Simulation summary

formula	space group	method	volume per atom [A^3/atom]
defect chalcopyrite HgGa2Se4	I-4	r²SCANh	26.0
PrHoTe2	R3m, No. 160	r²SCAN+rVV10	30.6
CaMnFeSi2	I-4m2	r²SCAN	16.4
ordered Sr0.5Ca0.5O	P4/mmm, No. 123	r²SCAN	15.6